Computed values

Within rVV10, a sheet of ScSe2 [P-1] (2 layers) is found to have a mean electron mass of 1.01 m_e.